DFT results

When K2NiF4-type Ba2ZrO4 (wavelength: 200) is calculated with HSE06 with independent particles, the absorption coefficient at 200 nm on HSE06's bands is 24.37 per μm, the electronic permittivity by independent particles on HSE06's bands is 3.80 and the Abbe number on HSE06's bands is 38.0.